With HSE06-D3(BJ)//r2SCAN+rVV10 with a ωB97M-V cluster correction, we obtain for the reaction O-Zr(C5H5)(OH)2* + H2O → O-Zr(OH)3* + CpH (co-reactant's ligand exchange; following O-H* + ZrCp(NMe2)3 → O-Zr(C5H5)(NMe2)2* + HNMe2 and then O-Zr(C5H5)(NMe2)2* + H2O → O-Zr(C5H5)(NMe2)(OH)* + HNMe2 and then O-Zr(C5H5)(NMe2)(OH)* + H2O → O-Zr(C5H5)(OH)2* + HNMe2; the grafted Zr is bonded to one O of the surface) on low-cristobalite SiO$_{2}$(101) carrying 4.9 single (Q³) SiOH groups per 100 Å² (1.63 nm² supercell) (remark: not checked against measurements) an adsorption energy prior to reaction (negative values indicate binding) of -0.75 eV, an energy of reaction ΔE$_{r}$ (reactants and products both separated) of 0.35 eV, an energy change on going from infinitely separated reactants to surface-bound products, before any desorb of -0.22 eV and a desorption energy E$_{des}$ of the gaseous product of 0.57 eV.